Simulation summary

Ga6N2P3As in P3m1, #156, +2% biaxial strain in the (0001) plane | r2SCAN+rVV10+SOC | volume per atom 18.0 Å3/atom
Sc2InAl3N6 in P3m1, #156 | HSE06+BSE | refractive index at 589 nm including excitonic effects 2.706
SbSCl in P3m1, #156 | PET-MAD-S 1.6+D3(BJ) (machine-learned potential) | formation enthalpy -0.63 eV atom⁻¹
ordered W1.5Mo0.5AlC in P3m1, #156, on the lattice of Nb3MoAl2C2 | DFT (PBEsol) | density of states N(E) averaged over approximately EF ± 0.2 eV 0.655 states/eV per atom
NaMg2Cd2P3 in R-3m, #166 | DFT (LDA) | formation enthalpy -0.42 eV atom⁻¹
CuSc3As2Te2 in P-4m2 | hybrid DFT (HSE06) | formation enthalpy -0.96 eV atom⁻¹
Na2ZrBr6 in Fm-3m, #225 | DFT (LDA) | conduction-band effective mass 1.26 mₑ
B2 PdAl, +2.4% biaxial strain in the (001) plane, other dimensions held | r2SCAN+rVV10 | density of states N(E) averaged over approximately EF ± 0.2 eV 0.308 states/eV per atom | mean Fermi speed 10.89 10⁵ m/s | ΔE vs. the undeformed cell 16.88 meV atom⁻¹ | average in-plane stress (tensile positive) 7.640 GPa
Zr4Hf4SiGe3 in I4mm | DFT (LDA) | volume per atom 18.8 Å3/atom
BaAgAuSe2 in Cmme | DFT (PBEsol) (remark: without LO-TO splitting) | highest-frequency Γ mode without LO–TO splitting 232 cm^-1
V6MoRh in Cmmm | DFT (LDA) | density of states N(E) averaged over approximately EF ± 0.2 eV 0.758 states/eV per atom
Zn5SeTe4 in I-4 | Stillinger-Weber (force field) | bulk modulus 62 GPa